Simulation summary

| Compound | Case | Method | Mean shielding of ⁸⁹Y [ppm] | Spread of ⁸⁹Y's shielding between its sites [ppm] |
|---|---|---|---|---|
| half-Heusler YPtSb | element: Y | DFT (PBEsol) | 1175 | 0 |